{"compound": "entrance-channel complex of the gas-phase RuOF₄ + N₂H₄ → Ru(NH₂NH)(OH)F₄ addition", "system": "spin-zero state", "method": "ωB97M-V//ωB97X-D3(BJ)", "remark": "not checked against measurements", "enthalpy at 298 K relative to the separated reactants [kJ/mol]": -109.8}
{"compound": "silicon vacancy close to the interface between a SiO₂ overlayer and 4H-SiC(112̄0)", "system": "in 4H-SiC, d = 3.8 Å from interface 1, site CN = 4 (C)", "method": "HSE06", "remark": "one site in one model; this method missed its lab check", "isotropic C-13 hyperfine coupling of the atom with the most spin (charge state -2) [MHz]": 64.7}
{"compound": "the gas-phase insertion BCl3 + SiHCl → BCl2SiHCl2", "method": "r2SCAN-D4//ωB97X-D3(BJ)", "reaction enthalpy at 298 K [kJ/mol]": -207.3}
{"compound": "α-cristobalite SiO₂(101) surface with 4.9 single silanols/nm²", "system": "etch step (*O)3SiBr + HF(g) → (*O)3SiF + HBr(g) (HF replacing Br), simulation cell of 1.63 nm²", "method": "HSE06-D3(BJ)//r2SCAN+rVV10 with a ωB97M-V cluster correction", "remark": "not checked against measurements", "adsorption energy before reaction (negative if bound) [eV]": -0.58}
{"compound": "gaseous Sb(SiMe3)2", "system": "name: bis(trimethylsilyl)antimony", "method": "binary-encounter-Bethe (BEB) theory on Hartree-Fock orbitals with an ωB97M-V threshold", "remark": "not checked against measurements", "electron-impact ionization rate coefficient (Maxwellian electrons, kT = 2 eV) [m³/s]": 1.5e-15}
{"compound": "gas-phase dissociative ionization e⁻ + BCl₃(py) → BCl₃ + pyridine⁺ + 2 e⁻", "system": "py: pyridine", "method": "CCSD(T)//ωB97X-D3(BJ)", "remark": "not checked against measurements", "thermochemical threshold energy at 0 K [eV]": 10.37}
{"compound": "α-AlF3(01-12) at its fivefold site", "system": "ligand transfer F* + SiCl3(CH3) → Cl* + SiFCl2(CH3), which hands Cl to a top Al atom (originally bonded to 5 F), 1.92 nm² cell", "method": "HSE06-D3(BJ)//r2SCAN+rVV10", "remark": "not checked against measurements", "adsorption energy before reaction (negative if bound) [eV]": -0.80, "reaction energy (from the separated reactants to the adsorbed products, before desorption) [eV]": -0.64}
{"compound": "oxygen diffusion from below toward the Ru(101̄1) surface", "system": "10.6 O/nm² adlayer (7 per cell), initial state: weakest-bound atom at its most stable site up to 2.15 Å deep, final state: at its most stable surface site, others adsorbed throughout", "method": "rev-vdW-DF2 + harmonic transition-state theory", "remark": "not checked against measurements; a host atom moved far off its site", "log10 of the rate constant in s⁻¹ (200 °C)": 9.4, "log10 of the rate constant in s⁻¹ (300 °C)": 10.0, "log10 of the rate constant in s⁻¹ (400 °C)": 10.5}
{"compound": "zinc-blende ZnSe", "space_group": "F-43m", "system": "Al on Zn's site next to a vacancy of Zn, in its lowest form at each charge", "method": "HSE06", "remark": "not checked against measurements", "change in formation energy at a hydrostatic volume change of -1.5% (charge 0) [meV]": -55, "change in formation energy at a hydrostatic volume change of +1.5% (charge 0) [meV]": 37, "change in formation energy at -2% biaxial strain in the (001) plane in the most favourable orientation (charge 0) [meV]": -121, "change in formation energy at +2% biaxial strain in the (001) plane in the most favourable orientation (charge 0) [meV]": -8, "change in formation energy at -1% strain under uniaxial stress along [110] in the most favourable orientation (charge 0) [meV]": -39, "change in formation energy at +1% strain under uniaxial stress along [110] in the most favourable orientation (charge 0) [meV]": -1}
{"compound": "a-InGaO (In:Ga = 2:1)", "system": "In atom (bonded to 7 O; 3.94 Å from the defect) at an O vacancy holding one H (charge +1; as H on metal; the missing O was bonded to 4 In; nearest metals In at 2.0 Å, In at 2.2 Å, In at 2.3 Å, In at 2.6 Å and In at 3.6 Å)", "method": "r2SCAN", "remark": "such values missed their lab check, which had only other elements; a learned potential made the glass; the sign means little, as η is near 1", "quadrupole coupling C_Q of ¹¹⁵In [MHz]": -285, "field-gradient asymmetry η": 0.95}
{"compound": "Re-for-Zr substitution in amorphous Ni₅₀Zr₅₀", "system": "mean value over the sites sampled", "method": "r2SCAN", "remark": "a learned potential made the glass", "Bader charge of Re [e]": -0.94, "Bader volume of Re [Å³]": 21.6, "magnetic moment of Re [μB]": 0, "distance from Re to its nearest atom [Å]": 2.48}
{"compound": "amorphous In-Zn oxide (In:Zn = 2:1)", "system": "In atom (bonded to 5 O; 4.00 Å from the defect) at an O vacancy (charge 0; the missing O was bonded to 3 In and 1 Zn; nearest metals Zn at 1.8 Å, In at 1.8 Å, In at 2.5 Å, In at 2.7 Å and Zn at 3.8 Å)", "method": "r2SCAN", "remark": "not checked against measurements; a learned potential made the glass; with the core hole its sign may differ", "initial-state In 1s binding-energy shift (relative to its element's mean in the defect-free film) [eV]": -0.08, "initial-state In 1s binding-energy shift (relative to the same atom without the defect) [eV]": 0.21}